r²SCAN run on skutterudite Ir2Sn3Te3 finished: calculated density = 8.97 g/cc, decomposition energy ΔEd (compound minus competing phases) = -87 meV per atom, cohesive energy of the solid = 4.31 eV atom⁻¹
r²SCAN run on CoFe4Te4 (space group Pmm2) finished: calculated density = 6.58 g/cc, decomposition energy ΔEd (compound minus competing phases) = 55 meV per atom, cohesive energy of the solid = 3.70 eV atom⁻¹
r²SCAN run on Y3N2Cl (space group P63/mmc) finished: calculated density = 5.37 g/cc, decomposition energy ΔEd (compound minus competing phases) = 85 meV per atom, cohesive energy of the solid = 5.71 eV atom⁻¹, electronic density of states at the Fermi level N(EF) = 0.28 per eV per atom
r²SCAN+rVV10 run on LuZnHfN3 (space group P63mc) finished: calculated density = 10.31 g/cc, cohesive energy of the solid = 6.11 eV atom⁻¹
r²SCAN+rVV10 run on Ge3TeSe2 (space group P3m1) finished: calculated density = 5.74 g/cc, decomposition energy ΔEd (compound minus competing phases) = 55 meV per atom, cohesive energy of the solid = 3.48 eV atom⁻¹
r²SCAN+rVV10 run on TiZr2S3Cl3 (space group Pmmn) finished: calculated density = 3.69 g/cc, decomposition energy ΔEd (compound minus competing phases) = 30 meV per atom, cohesive energy of the solid = 5.26 eV atom⁻¹, electronic density of states at the Fermi level N(EF) = 0.39 per eV per atom
r²SCAN+rVV10 run on BiTe2 (space group C2/m) finished: calculated density = 7.32 g/cc, decomposition energy ΔEd (compound minus competing phases) = 47 meV per atom, cohesive energy of the solid = 2.69 eV atom⁻¹
GGA-PBEsol run on W2TiO6F3 (space group P3m1) finished: calculated density = 5.56 g/cc, decomposition energy ΔEd (compound minus competing phases) = 9 meV per atom, electronic density of states at the Fermi level N(EF) = 0.31 per eV per atom